First-principles data

Within DFT-PBEsol, Pb3S2Se (Cmcm) is found to have an energy of formation of -0.54 eV/atom. orthorhombic As3 Ga2 In2 P1 (Pmm2) was studied in DFT-PBEsol, where its energy of formation equals -0.24 eV/atom. orthorhombic LaIn intermetallic (Imma) was studied in optB88-vdW, where its energy of formation equals -0.51 eV/atom. Within LAK, trigonal Al3 Bi2 P1 (P3m1) is found to have an energy of formation of -0.04 eV/atom. Within r²SCAN+D3(BJ)+SOC, monoclinic Cd1 Cu2 S3 Se1 Sn1 (Cm) is found to have an energy of formation of -0.54 eV/atom. Within r²SCAN+D3(BJ), triclinic Ga3 I4 In1 Se4 (P1) is found to have an energy of formation of -0.75 eV/atom. Within DFT (LDA), rhombohedral BaSrPtGa intermetallic (R3m) (remark: doubtful: it relaxed to a cell whose proportions differ from the given one's by over 8%) is found to have an energy of formation of -0.65 eV/atom. Within DFT-r2SCAN, tetragonal C4 Ca1 O4 (I4_1/amd) is found to have an energy of formation of -1.28 eV/atom. Within r²SCAN+D3(BJ)+SOC, tetragonal NbSn2 intermetallic (I4/mcm) is found to have an energy of formation of -0.11 eV/atom. Zr8Pt2AgAu (I4/mmm) was studied in DFT-r2SCAN, where its energy of formation equals -0.54 eV/atom. Within DFT-HSE06, monoclinic Pb4 S1 Se2 Te1 (P2/m) is found to have an energy of formation of -0.53 eV/atom. rhombohedral silver chloride (AgCl3) (R-3m) was studied in BEEF-vdW, where its energy of formation equals -0.32 eV/atom. Within DFT (LDA), orthorhombic Pt2CuZn intermetallic (Pmmm) (remark: doubtful: it includes the strain energy of another functional's geometry) is found to have an energy of formation of -0.34 eV/atom. Within rev-vdW-DF2, Sc3In3Ga2N8 (P2/m) (remark: doubtful: it includes the strain energy of another functional's geometry) is found to have an energy of formation of -0.71 eV/atom. Within r²SCAN+D3(BJ), rhombohedral potassium hafnium iodide (K2HfI6) (R-3) is found to have an energy of formation of -1.61 eV/atom. tetragonal MoRh2Zn intermetallic (P4/mmm) was studied in RPA@r²SCAN, where its energy of formation equals -0.32 eV/atom. Within SOGGA11, orthorhombic lead strontium sulfide (Pb2SrS3) (Immm) is found to have an energy of formation of -0.92 eV/atom. Within OFR2, hexagonal Zr5Ta intermetallic (P-62m) is found to have an energy of formation of 0.10 eV/atom. orthorhombic Al3 As3 In2 P2 (Imm2) was studied in DFT-PBEsol, where its energy of formation equals -0.35 eV/atom. monoclinic MgAgInGa intermetallic (Cm) was studied in OFR2, where its energy of formation equals -0.08 eV/atom. Within BLYP, orthorhombic strontium niobium oxide (SrNb2O6) (Pbam) (remark: doubtful: it includes the strain energy of another functional's geometry) is found to have an energy of formation of -2.89 eV/atom. Within r²SCAN-L, tetragonal NbPt2 intermetallic (I4/mmm) is found to have an energy of formation of -0.68 eV/atom. ZnHfBi (P4/nmm) was studied in DFT-PBEsol, where its energy of formation equals -0.21 eV/atom. Within DFT-HSE06, rhombohedral Al4 As1 P1 Sb2 (R3m) is found to have an energy of formation of -0.42 eV/atom.